According to ωB97X-D3(BJ), the gas-phase protolysis InCl3 + HCOOH → In(HCOO)Cl2 + HCl has an activation entropy at 298 K and 1 bar (from separated reactants, singlet path) of -156.2 J/(mol K) and a zero-point contribution to the activation enthalpy (from separated reactants, singlet path) of -6.8 kJ/mol.
According to RPBE//r²SCAN+rVV10, the reaction AlMe3 → AlMe2* + Me* (dissociative adsorption) on unpassivated TiN(100) surface (1.16 nm² surface cell) (remark: not checked against measurements; its electronic state is in doubt) has an adsorption energy before reaction (negative if bound) of -0.49 eV, a reaction energy (from the separated reactants to the product) of 0.96 eV and a reaction energy (from the separated reactants to the product, at the best site found) of 0.61 eV.
At the r²SCAN+rVV10 level, the reaction EtSH → SEt* + H* (by S-H scission; EtSH = ethanethiol) on bare Ru(0001) (1.01 nm² cell) shows a S-H distance at the transition state (a bond that the reaction breaks) of 1.42 Å, a lower bound on the transition state's imaginary frequency of 107 cm-1 and a zero-point correction to the transition-state energy (relative to the separated reactants) of -0.01 eV.
According to DFT-r2SCAN, an H atom (of a hydroxyl; nearest O at 1.008 and 1.52 Å; its O has Ga at 1.85 Å (which has 4 O), Ga at 1.94 Å (5 O)) at interstitial H (charge +1; as a hydroxyl; nearest metals Ga at 2.2 Å, Ga at 2.3 Å, Ga at 2.6 Å, Ga at 2.9 Å and Ga at 2.9 Å) in amorphous-phase Ga₂O₃ (remark: such values missed their lab check, which had only other elements; a learned potential made the glass; includes a lasting rearrangement of the glass) has a quadrupole coupling C_Q of ²H of 0.172 MHz and a field-gradient asymmetry η of 0.10.